Calculated properties

Crystal	Symmetry	System	Method	Remark	Result
orthorhombic In₃Na₅O₄	Cmmm	-	PBE	-	density of states within about 0.4 eV of the Fermi level 0.290 states/eV per atom
tetragonal ordered GeS₀.₅Te₀.₅	P4/mmm	-	r2SCAN	-	lattice constant a 4.048 Å; lattice constant c 5.727 Å; density 5.396 g/cm³; mean distance to the nearest neighbour 2.862 Å
HfZr2O6	C2	-1.2% uniaxial strain along [100]	PBEsol	-	theoretical smallest direct gap 4.703 eV
tetragonal NaCu₄S₃	P4/mmm	-	PBE	-	formation energy -0.4 eV/atom
AsTaO4	Cmmm	at 4.5 GPa	PBEsol	-	volume 12 Å³/atom
cubic perovskite lanthanum aluminate	-	applied [001]–[110] shear of +3.38%	PET-MAD-S 1.6 (machine-learned potential)	without LO-TO splitting	highest zone-center phonon frequency 665 cm-1
rhombohedral Ga₇PAs₆	R3m	-	PBE	doubtful: the gap is so narrow that the bands may be inverted	hole mass (harmonic mean over directions) 0.056 m_e
orthorhombic Ba₂SbNbO₆	Pmm2	-	r2SCAN+rVV10	-	density of states within about 0.2 eV of the Fermi level 0.128 states/eV per atom
tetragonal VMoZn₆	P4/mmm	(100)-plane biaxial strain: +0.8%	PBEsol	-	density of states within about 0.2 eV of the Fermi level 0.310 states/eV per atom; energy relative to the unstrained cell 0.673 meV/atom; mean in-plane stress, positive in tension 1.850 GPa
cubic Cr₃InN	Pm3̄m	-	MACE-MPA-0 (machine-learned potential)	-	bulk modulus 122 GPa
monoclinic Ni₃Sn₄	C2/m	-0.5% axial strain in the [010] direction	LDA	-	density of states within about 0.2 eV of the Fermi level 0.448 states/eV per atom
orthorhombic Y₂FeCo₃B₄	C222	-	revPBE	-	density of states within about 0.2 eV of the Fermi level 0.420 states/eV per atom
ordered ZrSnTe₁.₅Se₂.₅	-	2D sheet	PBE	-	formation energy -0.7 eV/atom
trigonal ordered W₀.₅Mo₀.₅N	P3m1	P = 2 GPa	r2SCAN	-	density of states within about 0.2 eV of the Fermi level 0.308 states/eV per atom
trigonal ordered CuAl₀.₅Ga₀.₅O₂	P3̄m1	-	PBE	-	shear modulus (Hill average) 67.82 GPa; Young's modulus (Hill average) 178.1 GPa; elastic constant C11 250.1 GPa; elastic constant C12 76.98 GPa; elastic constant C13 88.20 GPa
monoclinic TiSiO₄ (titanium orthosilicate)	C2	-	rigid-ion Morse (force field)	without LO-TO splitting	highest zone-center phonon frequency 1031 cm-1
alpha-CsSnI3	Pm-3m	-	HSE06	-	theoretical band gap 0.8 eV
tetragonal SrCd₂Ag	P4/mmm	-	PBEsol	-	volume 24 Å³/atom
orthorhombic ordered Sn₀.₅Si₀.₅HfO₄	Pmmn	-	PBEsol	-	density 7.872 g/cm³; mean distance to the nearest neighbour 1.913 Å; lattice constant a 6.546 Å; lattice constant b 6.596 Å; lattice constant c 6.172 Å
hexagonal CoCu	P6̄m2	-	PBE	-	density of states within about 0.2 eV of the Fermi level 0.976 states/eV per atom; mean Fermi velocity 3.214 10⁵ m/s; spin polarisation near the Fermi level -65.12 %; largest spin moment on one atom 1.654 μB
hexagonal ordered Sn₁.₅Si₁.₅N₄	P6̄	-	PET-MAD-S 1.6+D3(BJ) (machine-learned potential)	-	bulk modulus 133 GPa
tetragonal HfZrCN	P4/mmm	-	PBE	-	elastic constant C13 110.3 GPa; elastic constant C33 538.2 GPa; elastic constant C44 175.6 GPa; Poisson's ratio (Hill average) 0.200; longitudinal speed of sound in a polycrystal 7.100 km/s; transverse speed of sound in a polycrystal 4.347 km/s
tetragonal SrNiMnAs₂	I4̄m2	-	optB88-vdW	-	density of states within about 0.2 eV of the Fermi level 0.571 states/eV per atom; spin polarisation near the Fermi level 56.08 %; largest spin moment on one atom 3.036 μB
tetragonal TbTe₂	P4/nmm	biaxially strained by +2.25% in the (001) plane, cell otherwise fixed	PBEsol	-	density of states within about 0.2 eV of the Fermi level 2.719 states/eV per atom; spin polarisation near the Fermi level -93.27 %; largest spin moment on one atom 5.658 μB; mean in-plane stress, positive in tension 3.156 GPa